Calculated properties

Crystal	Symmetry	Method	Density of states within about 0.2 eV of the Fermi energy [states/eV per atom]	Average v_F [10⁵ m/s]	G_Hill [GPa]	Young's modulus E in the Hill approximation [GPa]	Elastic constant C11 [GPa]	Elastic constant C12 [GPa]
Pd2ZrSr	P4/mmm, No. 123	GGA-PBEsol	0.616	4.097	31.13	82.76	126.7	72.78